Simulation summary

SnSi2O6 (space group C222), on the lattice of GeSi2O6 | DFT-r2SCAN | electron band mass 0.62 m₀
K₂AuCl₃ (space group No. 164) | DFT-PBEsol | electron band mass 0.54 m₀
Pb₂HfTiO₆ (space group No. 123) | DFT-PBE (remark: doubtful) | electron band mass 0.74 m₀
Mg₂Zn₅O₇ (space group No. 160) | mBJ | electron band mass 0.38 m₀